With SCAN, we obtain for the point defect Sr_Lu in C15 Al₂Lu (substituted fraction x = 1/8) (remark: doubtful: it includes the strain energy of another functional's geometry) an energy of substitution of 1.27 eV.
With GGA-PBE, we obtain for the point defect Br_Se (next to 3 Mo) in Mo₂S₄Se₂W (space group No. 156) (substituted fraction x = 1/8) (remark: doubtful: it includes the strain energy of another functional's geometry) an energy of substitution of 1.26 eV.
Calculations on the point defect P_Ge in C₃GeSi₄ (space group No. 38) (substituted fraction x = 1/4) with PET-MAD-S 1.6 (machine-learned potential) yield an energy of substitution of -1.93 eV.
With MACE-MPA-0 (machine-learned potential), we obtain for the point defect O_N in zirconium nitride (space group No. 164) (substituted fraction x = 1/18) an energy of substitution of -1.76 eV.
With GGA-PBEsol, we obtain for the point defect Ga_Pb (site 3 of 3) in Mg₃Pb₃S₅Se (space group No. 156) (substituted fraction x = 1/12) (remark: doubtful) an energy of substitution of 0.71 eV.
With RPBE, we obtain for the point defect Au_Al in B2 AlSc (substituted fraction x = 1/16) (remark: doubtful: it includes the strain energy of another functional's geometry) an energy of substitution of -0.49 eV.
Calculations on the point defect Hf_Ti in titanium chromium boride TiCrB₄ (space group No. 191) (substituted fraction x = 1/4) with r²SCAN yield an energy of substitution of 0.38 eV.
Calculations on the point defect Sb_Ge (7-fold site) in Ge₃NiPt₅Si (space group No. 38) (substituted fraction x = 1/9) with PET-MAD-S 1.6 (machine-learned potential) yield an energy of substitution of 0.60 eV.
With LDA, we obtain for I substituting for Te in tetradymite-type Sb2SeTe2 (space group R-3m) (1 in 14) (remark: doubtful: it includes the strain energy of another functional's geometry) an energy of substitution of -0.23 eV.
Calculations on the point defect Mn_Co in Fe-Co compound Fe₅Co₃ (space group No. 229) (substituted fraction x = 1/12) with PET-OMat-S (machine-learned potential) yield an energy of substitution of 0.59 eV.
With GGA-PBEsol, we obtain for the point defect Te_P in 3C-gallium phosphide (substituted fraction x = 1/16) an energy of substitution of 1.53 eV.
With r²SCAN, we obtain for the point defect S_Cl in silver chloride (space group No. 166) (biaxial ε∥ = +2.4% on (111), doping level 1/16) (remark: doubtful: it includes the strain energy of another functional's geometry) an energy of substitution of 1.65 eV.